DFT results

1. BiTmCl6 in C2: HSE06 hybrid DFT (remark: 4f levels left out) calculated energy gap including spin-orbit interaction 3.89 eV, calculated SOC-corrected minimum direct gap 3.96 eV
2. Np3TlLi2Se6 in C2/m: r2SCAN+rVV10 calculated energy gap including spin-orbit interaction 0.51 eV
3. Dy2CeTl3S6 in C2/m: r2SCAN+rVV10 (remark: 4f levels left out) calculated energy gap including spin-orbit interaction 0.78 eV
4. TmPbRbCl6 in P312: HSE06 hybrid DFT (remark: 4f levels left out) calculated energy gap including spin-orbit interaction 4.63 eV, calculated SOC-corrected minimum direct gap 4.64 eV